{"compound": "Ba3ScPt4", "space_group": "P4/mmm", "method": "r²SCAN", "remark": "without LO-TO splitting", "top zone-centre optical mode [cm⁻¹]": 201}
{"compound": "C18H4I4N4S4", "space_group": "P-1, triclinic", "method": "rVV10", "remark": "without LO-TO splitting", "top zone-centre optical mode [cm⁻¹]": 3105}
{"compound": "Sr2Ir", "space_group": "C2/m", "method": "GGA-PBEsol", "remark": "without LO-TO splitting", "top zone-centre optical mode [cm⁻¹]": 155}
{"compound": "LaOs2Ge2", "space_group": "I4/mmm, tetragonal", "method": "GGA-PBEsol", "remark": "without LO-TO splitting", "top zone-centre optical mode [cm⁻¹]": 265}